Simulation summary

Task: estimate the DFT-PBE result for a V_Li (q = 0) center in HfLiKN₂ (space group Pmm2, #25) (calculated in a cell of 30 atoms).
Answer: mean outward shift of the defect site's first shell of neighbours 0.105 Å and largest shift of a host atom 0.112 Å

Task: estimate the DFT-PBEsol result for a Si_Sn (q = 0) center (site 1 of 3) in Sn₃GeSi₂N₈ (space group Pm, #6) (calculated in a cell of 28 atoms).
Answer: mean outward shift of the defect site's first shell of neighbours -0.247 Å and largest shift of a host atom 0.316 Å

Task: estimate the DFT-PBEsol result for a neutral S vacancy (site 2 of 4) in AgCu3As4S4 (space group Pm) (24-atom cell).
Answer: mean outward shift of the defect site's first shell of neighbours 0.016 Å and largest shift of a host atom 1.023 Å

Task: estimate the DFT-PBEsol result for a V_Ga (q = 0) center in AlGaO₃ (space group R3̄, #148) (calculated in a cell of 40 atoms).
Answer: mean outward shift of the defect site's first shell of neighbours 0.134 Å and largest shift of a host atom 0.185 Å

Task: estimate the DFT-PBE result for a V_N (q = 0) center (site 1 of 2) in Ti₂HfN₃ (space group Immm, #71) (calculated in a cell of 30 atoms).
Answer: mean outward shift of the defect site's first shell of neighbours 0.061 Å and largest shift of a host atom 0.084 Å

Q: What does DFT-PBE give for a V_O (q = 0) center (site 1 of 6) in ZnMgO₂ (space group Amm2, #38) (calculated in a cell of 24 atoms)?
A: The mean outward shift of the defect site's first shell of neighbours is -0.062 Å and the largest shift of a host atom is 0.428 Å.

Q: What does DFT-PBE give for a V_Nb (q = 0) center in WC-type niobium mononitride (space group P6̄m2, #187) (biaxially strained by -0.5% in the (0001) plane, cell of 36 atoms)?
A: The mean outward shift of the defect site's first shell of neighbours is 0.110 Å and the largest shift of a host atom is 0.158 Å.

Q: What does DFT (r2SCAN) give for a V_Se (q = 0) center (site 3 of 6) in Cd₅MgSe₆ (space group P3m1, #156) (calculated in a cell of 48 atoms)?
A: The mean outward shift of the defect site's first shell of neighbours is -0.283 Å and the largest shift of a host atom is 0.824 Å.

Task: estimate the DFT-PBE result for a W_Nb (q = 0) center in WNbSi₄ (space group C2/m, #12) (calculated in a cell of 36 atoms).
Answer: mean outward shift of the defect site's first shell of neighbours -0.014 Å and largest shift of a host atom 0.018 Å

Task: estimate the PBE+D3(BJ) result for a Bi_Te (q = 0) center (6-fold site) in Bi₄S₃Te₃ (space group P1̄, #2) (calculated in a cell of 30 atoms).
Answer: mean outward shift of the defect site's first shell of neighbours -0.008 Å and largest shift of a host atom 0.066 Å

Q: What does DFT-PBE give for a V_Sb (q = 0) center in indium(III) antimonide (calculated in a cell of 32 atoms)?
A: The mean outward shift of the defect site's first shell of neighbours is -0.093 Å and the largest shift of a host atom is 0.705 Å.

Q: What does DFT-PBEsol give for a neutral Al vacancy (site 4 of 5) in InAl5As6 (space group Cm) (36-atom cell)?
A: The mean outward shift of the defect site's first shell of neighbours is -0.248 Å and the largest shift of a host atom is 0.504 Å.